DFT results

Formula	Symmetry	Case	Theory	Remark	Result	lab value
orthorhombic Ir₄LiMgSn₄	Pmm2	+1.5% biaxial strain parallel to (001)	GGA-PBEsol	-	density of states within about 0.2 eV of the Fermi level 0.445 states/eV per atom; mean in-plane stress, positive in tension 2.606 GPa	-
orthorhombic MgS₆Zn₅	C222	-3% uniaxial deformation along [001]	AM05	-	electron effective mass 0.18 m_e	-
tetragonal Nb₇Sn	I4/mmm	-	r2SCAN meta-GGA	-	bulk modulus 167 GPa	-
Hf2ZrTiSi4	Pm	-	GGA-PBEsol	-	volume 16.3 Å³/atom	-
trigonal Ga₂NSb	P3m1	+4.5% shear deformation between [11̄00] and [0001]	r2SCAN meta-GGA	doubtful: it relaxed to a cell whose proportions differ from the given one's by over 8%	energy relative to the unstrained cell 2.897 meV/atom; shear stress 1.119 GPa	-
monoclinic La₄Pd₃Rh	Cm	chemically ordered, Cc	GGA-PBEsol	-	density of states within about 0.4 eV of the Fermi level 0.695 states/eV per atom; energy relative to the Cm order -2.927 meV/atom	-
In4Ga2Te3Se3	P3m1	+2.4% biaxial strain in the (0001) plane	r2SCAN+D3(BJ)	-	calculated smallest direct gap 0.197 eV	-
trigonal sodium aluminum tungstate (NaAlW₂O₈)	P3̄m1	keeping the InAlW₂O₈ lattice	HSE06+BSE	-	binding energy of the lowest direct exciton 2.866 eV; energy of the lowest bright exciton 3.735 eV; reflectance at 589 nm 7.389 %; refractive index at 589 nm 1.747	unstrained NaAlW2O8 (orthorhombic): refractive index = 1.658 (at 589 nm, least principal value)
monoclinic Bi₃Cd₄O₁₄Sb	C2/m	-	GGA-PBEsol	-	volume 13.5 Å³/atom	-
tetragonal Cu₆NbTe₈V	P4̄m2	-	AK13	-	hole mass (harmonic mean over directions) 0.550 m_e	-
Ta2Au	C2/m	-	GGA-PBEsol	-	elastic Debye temperature 248.1 K	-
Mg3NbAu4	P4/mmm	+2% biaxial strain in the (001) plane	PET-OMat-S (machine-learned potential)	-	volume 18.0 Å³/atom	-